NaTa(BO3)2 (R-3); DFT-HSE06; calculated energy band gap: 5.7 eV
Na4VO4 (No. 2); r²SCAN+U; calculated energy band gap: 1.0 eV